First-principles data

Compound, Space group, Case, Functional, Remark, Result
hydrogen-terminated diamond (111) surface with one H on each surface C, -, "band of the rock of CH3 bonded to N (mixed with the antisymmetric N-C stretch of CH3 bonded to N; the 3rd highest in wavenumber of 4 such; 6 modes per cell) at the reacting site after the step C-H* + Hf(NMe2)4 → C-Hf(NMe2)3* + HNMe2, 0.9 nm² surface cell", rev-vdW-DF2, the product may have lower forms, intensity-weighted mean harmonic frequency 1045 cm^-1
hydroxyl-covered monoclinic HfO2(001) with 7.6 bridged OH groups per nm², -, "band of the O-H stretch of weakly hydrogen-bonded OH bonded to two Hf (the lower in wavenumber of 2 such; one mode per cell) at the reacting site after the step O-H* + (O)2HfCl2* → (O)3HfCl* + HCl (earlier: HfCl4 binds at O-H and loses Cl as HCl, then the grafted group loses Cl as HCl to another O-H; one surface proton had also moved), 1.1 nm² surface cell", rev-vdW-DF2, such values missed their lab check in r2SCAN+rVV10; the product may have lower forms, harmonic wavenumber 3526 cm^-1
(2×1)-reconstructed Ge(100) surface with each dimer capped by one SH and one H and all SH on the same side of the row, -, "band of the rock of CH3 bonded to Si (mixed with the antisymmetric Si-C stretch of CH3 bonded to Si; bend of SH bonded to Ge; the 2nd highest in wavenumber of 3 such; 2 modes per cell) at the reacting site after the step S-H* + SiMe3(NMe2) → S-SiMe3* + HNMe2, 1.3 nm² surface cell", rev-vdW-DF2, the product may have lower forms, intensity-weighted mean harmonic frequency 738 cm^-1
(0001) surface of β-Si3N4 bearing 6.0 NH2 and 6.0 NH per square nanometer, -, "band of the Si-Cl stretch of Cl bonded to Si (one mode per cell) at the reacting site after the step N-H* + SiMe3Cl → N-SiMe2Cl* + CH4, 1.5 nm² surface cell", rev-vdW-DF2, "such values missed their lab check in r2SCAN+rVV10; the product may have lower forms; less sure, as it couples to atoms that were held", harmonic wavenumber 446 cm^-1
wurtzite AlN, P63mc, "interstitial N, charge -3, Cs symmetry, local vibrational mode: the only one found about its light atoms, mainly a stretch of Al-N", PBEsol at r²SCAN's lattice, -, harmonic wavenumber 944 cm^-1
OH-terminated α-cristobalite SiO2(101) with 4.9 single Si-OH groups per nm², -, "band of the Si-O stretch of OH bonded to Si (mixed with the motion of the slab's own bonds; 3 modes per cell) at the reacting site after the step Hf-O-H* + ZnEt2 → Hf-O-ZnEt* + C2H6 (earlier: HfCl4 binds at O-H and loses Cl as HCl, then H2O replaces the grafted group's Cl with OH, releasing HCl (three times)), 1.6 nm² surface cell", DFT-PBEsol, such values missed their lab check in r2SCAN+rVV10; another conformer than in r2SCAN+rVV10; the product may have lower forms, intensity-weighted mean harmonic frequency 942 cm^-1
clean Si(001)-2×1, -, "band of the Ge-N stretch of NH2 bonded to Ge (mixed with the wag of NH2 bonded to Ge; one mode per cell) at the reacting site after the step NH3(g) → NH2* + H* (at neighbouring atoms of two dimers in one row (bare Ge and bare Ge)), 2.4 nm² cell", DFT-PBEsol, the product may have lower forms, harmonic wavenumber 548 cm^-1
cubic Y2O3, Ia-3, "Hf on Y's site next to interstitial O, charge -2, C1 symmetry, local vibrational mode: the 2nd highest of 3", DFT-r2SCAN, "its lab check passed, but had no case like this; may lie within the host's longitudinal optical band", harmonic wavenumber 640 cm^-1; harmonic LVM frequency with the defect's ¹⁶O replaced by ¹⁸O 635 cm^-1; harmonic vibrational frequency with one ¹⁶O atom 2.50 Å from the defect's O replaced by ¹⁸O 632 cm^-1
clean Ir(111), -, "band of the rock of NH2 bonded to two Ir (2 modes per cell) at the reacting site after the step N2H4 → NH2* + NH2* (N2H4 dissociates at its N-N bond), 1.0 nm² surface cell", rev-vdW-DF2, such values missed their lab check in r2SCAN+rVV10; the product may have lower forms, intensity-weighted mean harmonic frequency 718 cm^-1
A-lanthanum oxide, -, "Al substitutional on La (Al_La), charge +1, C1 but nearly Cs symmetry, local vibrational mode: the 2nd highest of 4", DFT-r2SCAN, "its lab check passed, but had no case like this", harmonic wavenumber 668 cm^-1
wurtzite GaN, P63mc, "Cd on Ga's site next to S on N's site, charge 0, Cs symmetry, local vibrational mode: the 3rd highest of 3, mainly a stretch of Cd-S, in a phonon gap", HSE06 at r²SCAN's lattice, "its lab check passed, but had no case like this", harmonic wavenumber 374 cm^-1
α-tin monoxide, No. 129, "interstitial H (H_i), charge +1, C1 but nearly Cs symmetry, local vibrational mode: the 2nd highest of 3, a bend or wag of H across its bond to O", RPBE at r²SCAN's lattice, the structure may be metastable in r2SCAN, harmonic wavenumber 994 cm^-1
clean Mo(110), -, "band of the symmetric stretch of H bonded to Mo and Si (mixed with the antisymmetric stretch of H bonded to Mo and Si; 2 modes per cell) at the reacting site before the step SiH2Cl* → SiH2* + Cl* (earlier: SiH2Cl2 dissociates at its bond to Cl), 1.1 nm² surface cell", rev-vdW-DF2, such values missed their lab check in r2SCAN+rVV10, intensity-weighted mean harmonic frequency 1484 cm^-1
clean Rh(111), -, "band of the scissor of CH2 bonded to C and Rh (mixed with the antisymmetric deformation of CH3 bonded to C; one mode per cell) at the reacting site after the step ZnEt2 → ZnEt* + Et*, 1.0 nm² surface cell", rev-vdW-DF2, such values missed their lab check in r2SCAN+rVV10; the product may have lower forms, harmonic wavenumber 1388 cm^-1
alpha-alumina, No. 167, "complex of a Ga substitutional on Al and a N substitutional on O (Ga_Al–N_O), charge +4, C1 symmetry, local vibrational mode: the highest of 2", DFT-r2SCAN, "its lab check passed, but had no case like this", harmonic wavenumber 1035 cm^-1; harmonic LVM frequency (defect nitrogen as ¹⁵N instead of ¹⁴N) 1015 cm^-1; harmonic wavenumber after ¹⁶O → ¹⁸O isotopic substitution of one oxygen atom 1.37 Å from the defect's nitrogen 1019 cm^-1
HfZrO4, Pc, "N on O's site next to Y on Hf's site, polar orthorhombic phase, Hf and Zr in alternate (001) planes, charge +3, at a 3-fold site of O, C1 symmetry, local vibrational mode: the 2nd highest of 2, mainly a stretch of O-N", DFT-r2SCAN, "its lab check passed, but had no case like this", harmonic wavenumber 975 cm^-1; harmonic LVM frequency (defect nitrogen as ¹⁵N instead of ¹⁴N) 955 cm^-1; harmonic wavenumber after ¹⁶O → ¹⁸O isotopic substitution of one oxygen atom 1.36 Å from the defect's nitrogen 959 cm^-1